DFT results

MgHfZn2 in Fm-3m, no. 225, (110) facet, 4.6 Å film by DFT (PBEsol) → calculated electronic band gap 0.0 eV
Hf3ZrS8 in R-3m, no. 166 by rev-vdW-DF2 → calculated electronic band gap 0.8 eV
Mo3Al8 in C2/m, no. 12, (100) facet, 9.0 Å film by HSEsol → calculated electronic band gap 0.0 eV
BaCa4Se5 in C2/m, no. 12 by r2SCAN meta-GGA → calculated electronic band gap 2.4 eV
AgZnGa in I4mm, no. 107 by TASK → calculated electronic band gap 0.0 eV
HfZrBi in I4mm, no. 107, (110) facet, 7.9 Å film by r²SCAN+SOC → calculated electronic band gap 0.0 eV
Ba2Cu3O5 in Immm, no. 71 by HSE06 hybrid DFT → calculated electronic band gap 0.0 eV
Ca3CuIn3Si2 in P-62m by HSE06 hybrid DFT → calculated electronic band gap 0.0 eV
MgFe6Ge6 in P6/mmm, no. 191, (10-11) facet, 3.8 Å film by PBEsol+DMFT → calculated electronic band gap 0.0 eV
Th2S2SeH2 in R-3m, no. 166, ultrathin sheet, 1 layer by HSE06+D3(BJ) → calculated electronic band gap 3.7 eV
PdGeSe4 in P2/m, sheet, 2 layers by HSE06+D3(BJ) → calculated electronic band gap 0.7 eV
Sc3Te2S2 in C2/m, (010) surface, 9.4 Å film by HSE06 hybrid DFT → calculated electronic band gap 0.0 eV